K2Sn2S5 (space group C2/c); DFT-HSE06; calculated energy gap: 2.35 eV [experiment: band gap 2.36 eV (monoclinic)]
Sr₂PtO (space group R3̄m, rhombohedral); DFT-HSE06; calculated minimum direct band gap: 1.28 eV; D_calc: 7.18 g/cm³; decomposition energy ΔEd (compound minus competing phases): 248 meV per atom
Co₂Si₂O₇ (space group P3̄1m, trigonal); DFT-r2SCAN; magnetization M: 0.00 μ_B/atom
PtSn₄ (space group Ccce, orthorhombic); DFT-PBE; bulk modulus K: 60 GPa
Li₂Y₂MoO₅ (space group P1̄, triclinic); r²SCAN+U; calculated minimum direct band gap: 2.02 eV
BeMnAl₂O₆ (space group P1̄, triclinic); r²SCAN+U; shear modulus of elasticity: 150 GPa; elastic modulus: 368 GPa
MnCoIrSi (space group F4̄3m, cubic); DFT-r2SCAN; largest atomic magnetic moment: 3.42 μB; Js: 1.18 T; unsigned degree of spin polarisation at EF: 100 %; energy gain of the FM state over the most stable alternative spin configuration: 206 meV per magnetic atom
RbZnSb (space group P6₃/mmc, hexagonal); DFT-r2SCAN; formation energy per atom: -0.51 eV atom⁻¹
Ca₂V₃O₅ (space group P4₂, tetragonal); DFT-PBEsol; largest atomic magnetic moment: 1.81 μB; Js: 0.00 T; energy gain of the FM state over the most stable alternative spin configuration: -291 meV per magnetic atom
Ba₅Mo₂Tc₂O₁₅ (space group P6₃mc, hexagonal); r²SCAN+U (remark: the magnetic order is undecided); magnetization M: 0.00 μ_B/atom
HgZnTe₂ (space group I4̄2d, tetragonal); DFT-PBEsol; PBEsol orientation-averaged coefficient of linear thermal expansion α at 300 K in the full quasiharmonic approximation: 8.0 ppm/°C; fraction of the positive thermal expansion canceled by negative-Grüneisen modes at 300 K (PBEsol): 29 %
KAuTe₂ (space group P4/mbm, tetragonal); HSEsol; magnetization M: 0.00 μ_B/atom
NbVBr₆ (space group C2, monoclinic); r²SCAN+U+rVV10; formation energy per atom: -1.08 eV atom⁻¹
WMoCl₆ (space group C2, monoclinic); r²SCAN+U+rVV10; D_calc: 4.22 g/cm³; decomposition energy ΔEd (compound minus competing phases): 0 meV per atom
Ni2AlSi (space group P63/mmc), compare: mixture; PBEsol against the same mixture; PBEsol energy relative to the mixture of competing phases: -9 meV per atom
NaLaHf₂O₆ (space group R3, rhombohedral); r²SCAN+rVV10; D_calc: 7.75 g/cm³; decomposition energy ΔEd (compound minus competing phases): 34 meV per atom; cohesive energy Ec: 7.14 eV atom⁻¹